First-principles data

Q: What does HSE06+D3 give for a sheet of ZrSSe [P2/m] (4 layers)?
A: The mean distance to the nearest neighbour is 2.597 Å, the height between the outermost atoms is 21.55 Å and the mean spacing of the layers is 6.112 Å.

Task: estimate the hybrid DFT (HSE06) result for substitutional Lu on the Y site in Mg2Y [No. 141] (1-in-8 replacement).
Answer: substitution energy 0.13 eV

Q: What does DFT (r2SCAN) give for the (001) face of CrCu8 [No. 139] (d_slab = 7.3 Å)?
A: The surface energy is 1.71 J/m².

Q: What does hybrid DFT (HSE06) give for the (010) face of Li5NBr2 [No. 71] (d_slab = 6.0 Å)?
A: The calculated band gap is 2.91 eV.

Task: estimate the DFT (r2SCAN) result for substitutional Sc on the Ti site in TiNb4WC4 [No. 2] (1-in-4 replacement).
Answer: substitution energy 0.21 eV

Task: estimate the rVV10 result for a neutral Se vacancy (site 4 of 4) in TaPt3Se8 [No. 164] (36 atoms per supercell, pure elements as reference).
Answer: formation energy 1.51 eV

Q: What does HISS give for CrSnO4 [No. 119]?
A: The largest spin moment on one atom is 1.911 μB.

Task: estimate the DFT (r2SCAN) result for Zn substituting for Nb in A15 Nb3Al [Pm-3n] (1 in 24).
Answer: substitution energy -0.05 eV

Q: What does DFT (r2SCAN) give for MgAg2GeS4 [I-4]?
A: The calculated widest gap near the Fermi level is 1.738 eV and the calculated gap between filled and empty levels is 1.738 eV.

Task: estimate the DFT-PBEsol result for LiPoO2Br [No. 11].
Answer: formation energy -1.34 eV per atom

Q: What does hybrid DFT (HSE06) give for Sc4Ni8Pt8Zn3Au [Fmm2]?
A: The density of states within about 0.4 eV of the Fermi level is 0.396 states/eV per atom.

Q: What does DFT (LDA) give for CaMnCl4 [P2/m] (remark: doubtful: it includes the strain energy of another functional's geometry)?
A: The formation energy is -1.91 eV per atom.

Q: What does vdW-DF2 give for substitutional P on the O site (site 4 of 4) in haradaite (SrVSi2O7) (1-in-28 replacement)?
A: The net spin moment of the cell is 3 μB and the largest spin moment on one atom is 0.959 μB.

Q: What does PET-MAD-S 1.6 (machine-learned potential) give for substitutional Ag on the Nb site (12-fold site) in Nb3B4 [No. 12] (1-in-15 replacement)?
A: The substitution energy is 5.08 eV.

Task: estimate the r2SCAN+rVV10 result for the (100) face of V2AuS4 [No. 44] (d_slab = 4.7 Å).
Answer: work function 4.99 eV

Task: estimate the hybrid DFT (HSE06) result for Sb substituting for Cu in Ba2CuO3 [Immm] (1 in 5).
Answer: substitution energy -1.38 eV

Q: What does hybrid DFT (HSE06) give for the (110) face of Mg3La4Sc [No. 123] (d_slab = 5.5 Å)?
A: The calculated band gap is 0.00 eV.

Task: estimate the DFT-PBEsol result for the (010) surface of Fr4RbBr5 [Immm] (10.9 Å film).
Answer: calculated smallest direct gap 3.937 eV

Task: estimate the DFT (LDA) result for the (010) face of Sr5CaO6 [No. 12] (d_slab = 16.1 Å).
Answer: ionization energy 3.45 eV

Task: estimate the DFT-PBEsol result for CsNaHgF6 [No. 149].
Answer: lattice constant a 5.902 Å, lattice constant c 6.229 Å, density 4.157 g/cm³, mean distance to the nearest neighbour 2.203 Å and shortest distance between two atoms 2.081 Å

Task: estimate the DFT-PBEsol result for the (010) face of ordered Ga0.5Al0.5BP2 [No. 8] (d_slab = 8.7 Å).
Answer: surface energy 1.01 J/m²

Q: What does DFT (r2SCAN) give for substitutional Ag on the Ir site in TiIr2Al8 [No. 71] (1-in-6 replacement)?
A: The lattice constant a is 3.969 Å, the lattice constant b is 7.534 Å, the lattice constant c is 11.40 Å, the mean distance from the doped site to its 10 nearest neighbours is 2.716 Å and the change in volume per atom is 1.021 %.

Task: estimate the DFT (r2SCAN) result for Mg2ZnSi [No. 38].
Answer: formation energy -0.07 eV per atom

Task: estimate the N12 result for ordered Mo0.5W0.5GeSi [No. 38].
Answer: density of states within about 0.4 eV of the Fermi level 0.192 states/eV per atom